At the rev-vdW-DF2 level, BH3 on Rh(211) with 1.7 hfac nm⁻² preadsorbed (1.78 nm² cell, hfac: hexafluoroacetylacetonate) (remark: the layer has a lower arrangement that the search missed; the search may have missed a lower arrangement of the layer) shows a d_min(B–Rh), adsorbate B to surface Rh of 2.10 Å, a d_min(H–Rh), adsorbate H to surface Rh of 1.82 Å and an adsorbate B–H bond length of 1.31 Å.